Simulation summary

cubic diamond (C), Cᵢ-Si_C complex, charge +1, spin 1/2, about Cs symmetry, nucleus: Si with 4 C at 1.74 to 1.78 Å, part of the defect, 2.33 Å from the atom with the most spin by r²SCAN on HSE06 geometries (remark: the isotropic part lacks core polarization) -> Si-29 contact hyperfine constant 2.94 MHz, axial spin-dipolar term b of the ²⁹Si A-tensor (A∥ = a_iso + 2b) -1.56 MHz